Calculated properties

VSSe, atomically thin sheet, on the lattice of MoSSe | PBE | electron affinity 5.56 eV
BiSb<sub>3</sub>Se<sub>6</sub>, atomically thin sheet, +0.75% biaxial strain in its plane | HSE06@PBE | electron affinity 4.80 eV
Ba<sub>2</sub>SnGeSe<sub>4</sub>, atomically thin sheet, on the lattice of Ba2SnGeS4 | LDA (remark: doubtful) | electron affinity 2.93 eV
Cu<sub>2</sub>TeS<sub>4</sub>, atomically thin sheet | LDA | electron affinity 5.57 eV
V2S3Se, sheet, +4% biaxial strain in its plane | r2SCAN+rVV10 (remark: doubtful) | electron affinity 5.87 eV
HfSn<sub>2</sub>S<sub>5</sub>Se, atomically thin sheet, +2.4% biaxial strain in its plane | PBE0@PBE | electron affinity 5.05 eV
PtSe2, sheet, +2.4% biaxial strain in its plane | PBE | electron affinity 4.47 eV
ZrAsBr, atomically thin sheet, +2.4% uniaxial strain in its plane, at right angles to a shortest lattice vector, other dimensions held | PBE0@PBE (remark: doubtful) | electron affinity 2.78 eV
GeSSe, atomically thin sheet | PBE | electron affinity 5.79 eV
Sn<sub>2</sub>Ge<sub>2</sub>SSe<sub>3</sub>, atomically thin sheet | rev-vdW-DF2 (remark: doubtful) | electron affinity 3.43 eV
Pt<sub>3</sub>TeS<sub>2</sub>Se<sub>3</sub>, atomically thin sheet, +2% biaxial strain in its plane | LDA | electron affinity 4.60 eV
Sc2Sb2S3Te2Se, sheet | PBEsol (remark: doubtful) | electron affinity 3.81 eV
NiClI, sheet | LAK (remark: doubtful) | electron affinity 4.07 eV
InGaS<sub>2</sub>, atomically thin sheet, +1% biaxial strain in its plane | PBE (remark: doubtful) | electron affinity 4.59 eV
PbZrBr<sub>6</sub>, atomically thin sheet, -3% biaxial strain in its plane | HSE06@PBE | electron affinity 3.49 eV
SnS, sheet | PBE | electron affinity 3.15 eV